Simulation summary

DFT (PBE) gives AgLiClBr (P4/mmm) ((100)-plane biaxial strain: +2.4%) a c of 5.741 angstrom, a calculated density of 4.258 g/cm³, a nearest-neighbor distance averaged over all atoms of 2.797 angstrom, a minimum first-shell coordination distance d_min of Li of 2.797 angstrom, a distance from Li to its farthest first-shell neighbor of 2.870 angstrom and a perpendicular strain ε_⊥ along the (100) normal of -2.435 %.